Relaxed structures from a DFT study of these cases:
- Ag on Os's site in OsAl (Pm-3m)
- Ag on Al's site in OsAl (Pm-3m)
- dissolved Ag in OsAl (Pm-3m)
- Ag migration by the vacancy mechanism in OsAl (Pm-3m)

They can include metastable forms and reference structures, such as a clean host or a free molecule. Learned potentials proposed many of the starting structures, and made any amorphous part.

The perfect supercell (54 Al and 54 Os atoms), relaxed in r2SCAN:
108
Lattice="8.9931 0 8.9931 0 8.9931 8.9931 0 -8.9931 8.9931" pbc="T T T"
Os 2.992 -0.001 2.998
Al 1.493 -1.5 4.497
Al 1.493 1.498 4.497
Os 2.992 -2.999 5.996
Os 2.992 -0.001 5.996
Os 5.989 -0.001 5.996
Os 2.992 2.997 5.996
Al 1.493 -4.497 7.495
Al 1.493 -1.5 7.495
Al 4.491 -1.5 7.495
Al 1.493 1.498 7.495
Al 4.49 1.498 7.495
Al 1.493 4.496 7.495
Os 2.992 -5.996 8.993
Os 2.992 -2.999 8.993
Os 5.99 -2.999 8.993
Os 2.992 -0.001 8.994
Os 5.99 -0.001 8.993
Os 8.987 -0.001 8.993
Os 2.992 2.997 8.994
Os 5.99 2.997 8.994
Os 2.992 5.995 8.994
Al 1.493 -7.495 10.492
Al 1.493 -4.498 10.492
Al 4.491 -4.497 10.492
Al 1.493 -1.5 10.492
Al 4.491 -1.5 10.492
Al 7.488 -1.499 10.492
Al 1.493 1.498 10.492
Al 4.491 1.498 10.492
Al 7.489 1.498 10.492
Al 1.493 4.496 10.492
Al 4.491 4.496 10.492
Al 1.493 7.493 10.492
Os 2.992 -5.996 11.991
Os 5.99 -5.997 11.991
Os 2.992 -2.999 11.991
Os 5.99 -2.999 11.991
Os 8.987 -2.999 11.991
Os 2.992 -0.001 11.991
Os 5.99 -0.001 11.991
Os 8.987 -0.001 11.991
Os 2.992 2.997 11.991
Os 5.99 2.997 11.991
Os 8.987 2.997 11.991
Os 2.992 5.995 11.991
Os 5.989 5.995 11.991
Al 4.49 -7.495 13.49
Al 1.493 -4.498 13.49
Al 4.491 -4.497 13.49
Al 7.488 -4.497 13.49
Al 1.493 -1.5 13.49
Al 4.491 -1.5 13.49
Al 7.488 -1.5 13.49
Al 1.493 1.498 13.49
Al 4.491 1.498 13.49
Al 7.489 1.498 13.49
Al 1.493 4.496 13.49
Al 4.491 4.495 13.49
Al 7.488 4.496 13.49
Al 4.491 7.493 13.49
Os 5.989 -5.996 14.989
Os 8.988 -5.996 14.989
Os 2.992 -2.999 14.989
Os 5.989 -2.999 14.989
Os 8.987 -2.999 14.989
Os 2.992 -0.001 14.989
Os 5.989 -0.001 14.989
Os 8.988 -0.001 14.989
Os 2.992 2.997 14.989
Os 5.99 2.997 14.989
Os 8.987 2.997 14.989
Os 5.989 5.995 14.989
Os 8.987 5.994 14.989
Al 7.488 -7.495 16.487
Al 4.491 -4.498 16.488
Al 7.488 -4.498 16.488
Al 1.493 -1.5 16.488
Al 4.491 -1.5 16.488
Al 7.488 -1.5 16.488
Al 1.493 1.498 16.488
Al 4.491 1.498 16.488
Al 7.489 1.498 16.488
Al 4.491 4.495 16.488
Al 7.489 4.496 16.488
Al 7.489 7.493 16.488
Os 8.987 -5.996 17.986
Os 5.99 -2.999 17.986
Os 8.987 -2.998 17.987
Os 2.992 -0.001 17.987
Os 5.989 -0.001 17.986
Os 8.987 -0.001 17.987
Os 5.99 2.997 17.987
Os 8.987 2.997 17.987
Os 8.987 5.995 17.987
Al 7.489 -4.498 19.485
Al 4.491 -1.5 19.485
Al 7.488 -1.499 19.485
Al 4.491 1.498 19.485
Al 7.489 1.498 19.485
Al 7.489 4.495 19.486
Os 8.987 -2.998 20.984
Os 5.99 -0.001 20.985
Os 8.987 -0.001 20.984
Os 8.987 2.997 20.985
Al 7.488 -1.5 22.483
Al 7.489 1.498 22.483
Os 8.987 -0.001 23.982
